r²SCAN predicts that the (110) surface of SrMg4Ge2 (P42/mnm) (ending in half a plane of Mg over Mg2Ge and, on the other side, ending in half a plane of Mg over Sr2Ge2) has a mean surface energy of 0.84 J/m² and a mean tensile surface stress averaged over directions of 0.4 N/m.

r2SCAN+rVV10 predicts that the (0001) surface of Sr2ZnAl (R3m) (ending in Sr over ZnAl) has a mean surface energy of 0.30 J/m², a cleavage energy of 38.0 meV/Å² and a mean tensile surface stress averaged over directions of -0.4 N/m.

r²SCAN predicts that a La$_{2}$Ti$_{3}$VO$_{10}$(103) slab (I-4m2) (outermost layer O, subsurface Ti$_{2}$O$_{2}$ and, on the other side, outermost layer LaO, subsurface TiO$_{2}$) has a mean surface energy of 1.19 J/m² and a mean tensile surface stress averaged over directions of 1.7 N/m.

r²SCAN gives a CaRu$_{2}$GeP(001) slab (I4mm) (outermost layer P, subsurface 2 Ru and, on the other side, outermost layer Ca, subsurface Ge) a mean surface energy of 1.05 J/m² and a mean tensile surface stress averaged over directions of 0.3 N/m.

r²SCAN gives a La$_{2}$Rh$_{3}$IrGe$_{4}$(101) slab (P-4m2) (outermost layer 2 La, subsurface RhIr and, on the other side, outermost layer 2 Rh, subsurface 2 Ge) a mean surface energy of 1.49 J/m² and a mean tensile surface stress averaged over directions of 1.2 N/m.

r²SCAN predicts that a ZrNi$_{4}$In(111) slab (F-43m) (outermost layer a half layer of In, subsurface Ni and, on the other side, outermost layer a half layer of In, subsurface 3 Ni) has a mean surface energy of 1.99 J/m² and a mean tensile surface stress averaged over directions of 2.5 N/m.

r²SCAN predicts that a Sc$_{3}$AuGa$_{5}$(10-10) slab (P-62m) (outermost layer a half layer of ScAuGa, subsurface Ga) has a mean surface energy of 1.28 J/m² and a mean tensile surface stress averaged over directions of 2.0 N/m.

r²SCAN predicts that a Sc$_{6}$In$_{2}$O(100) slab (Fm-3m) (outermost layer Sc$_{2}$In$_{2}$, subsurface Sc$_{4}$O and, on the other side, outermost layer Sc$_{4}$O, subsurface Sc$_{2}$In$_{2}$) has a mean surface energy of 1.26 J/m² and a mean tensile surface stress averaged over directions of 1.6 N/m.

r²SCAN predicts that an antiperovskite Mn$_{3}$RhN(110) slab (Pm-3m) (outermost layer MnRhN, subsurface 2 Mn and, on the other side, outermost layer 2 Mn, subsurface MnRhN) has a mean surface energy of 1.91 J/m² and a mean tensile surface stress averaged over directions of 1.2 N/m.

r2SCAN+rVV10 gives a ZnInGaTeSe$_{3}$(001) slab (P1) (outermost layer a half layer of Ga, subsurface 2 Se and, on the other side, outermost layer a half layer of Ga, subsurface Te) a mean surface energy of 0.77 J/m², a filled surface states above valence top of 0.33 eV and a mean tensile surface stress averaged over directions of 0.5 N/m.

r²SCAN gives the (0001) surface of Sc4PdAgZn2 (R-3m) (ending in Ag over Sc and, on the other side, ending in Sc over Zn) a mean surface energy of 1.43 J/m² and a mean tensile surface stress averaged over directions of 0.5 N/m.

r²SCAN gives the (10-10) surface of LaYAg2Sn2 (P3m1) (ending in Y (out of LaY) over AgSn and, on the other side, ending in La (out of LaY) over AgSn) a mean surface energy of 1.32 J/m² and a mean tensile surface stress averaged over directions of -0.6 N/m.

r²SCAN gives the (100) surface of inverse Heusler Fe2CoSi (F-43m) (ending in FeCo over FeSi and, on the other side, ending in FeSi over FeCo) a mean surface energy of 2.58 J/m² and a mean tensile surface stress averaged over directions of 2.9 N/m.

r²SCAN gives a G-phase Ti$_{6}$Co$_{16}$Si$_{7}$(110) slab (outermost layer 2 Co, subsurface 2 Ti and, on the other side, outermost layer Ti$_{2}$Co$_{8}$Si$_{3}$, subsurface 2 Co) a mean surface energy of 2.36 J/m² and a mean tensile surface stress averaged over directions of 1.9 N/m.

r²SCAN predicts that a DyCuPb(0001) slab (P6$_{3}$mc) (outermost layer a half layer of Dy, subsurface Cu and, on the other side, outermost layer a half layer of Dy, subsurface Pb) has a mean surface energy of 1.39 J/m² and a mean tensile surface stress averaged over directions of 0.2 N/m.

r²SCAN gives the (001) surface of SrLaPt2 (Amm2) (ending in La over Pt and, on the other side, ending in Sr over Pt) a mean surface energy of 0.61 J/m² and a mean tensile surface stress averaged over directions of 1.2 N/m.